Q: What does r²SCAN give for Sr$_{2}$BiPoO$_{6}$ [P2$_{1}$/c]?
A: The calculated energy gap including spin-orbit interaction is 0.00 eV.

Task: estimate the r²SCAN result for TaFeRh$_{2}$ [P4/mmm].
Answer: calculated energy gap including spin-orbit interaction 0.00 eV

Q: What does HSE give for Pd$_{2}$GaSb [P2$_{1}$/c]?
A: The calculated energy gap including spin-orbit interaction is 0.00 eV.

Q: What does r²SCAN give for Ti$_{3}$ReRh$_{2}$ [P4/mmm]?
A: The calculated energy gap including spin-orbit interaction is 0.00 eV.